DFT results

| Formula | Case | Method | Remark | Result |
|---|---|---|---|---|
| amorphous InGaZnO4 cooled from the melt at 3 K/ps | O atom (neighbours Ga at 1.87 Å (which has 5 O), Zn at 1.95 Å (4 O), In at 2.18 Å (6 O); 3.51 Å from the defect) at an O vacancy holding one H (charge -1; as H on metal; the missing O was bonded to 1 In, 1 Ga and 1 Zn; nearest metals In at 1.7 Å, Ga at 1.8 Å, Zn at 2.1 Å, Zn at 2.8 Å and Ga at 3.1 Å) | HSE06 ΔSCF on r2SCAN geometries | not checked against measurements; a learned potential made the glass; metals trap two of the electrons, and in HSE06 such forms are almost never as stable as charge +1; without the cell's charged background, about 0.2 eV higher per unit of positive charge | O 1s binding energy relative to the average for oxygen in the defect-free film -0.39 eV |
| silylated SiO2 (α-cristobalite, (101) face) with 2.4 –OSi(CH₃)₃ and 2.4 residual OH per nm² | O atom (in a molecule with no bond to the surface; bonded to H and C; accepting an H bond from O, donating an H bond to O) of intact adsorbed MeOH, adsorption density 0.61 nm⁻² | r2SCAN ΔSCF on r2SCAN+rVV10 geometries | not checked against measurements; one of several forms of this termination | O 1s BE shift from O bonded to H and C in methanol vapor -1.28 eV; initial-state part of the O 1s shift (relative to O bonded to H and C in gaseous MeOH) 0.21 eV; final-state (screening) part of the O 1s shift (relative to O bonded to H and C in gaseous MeOH) -1.49 eV |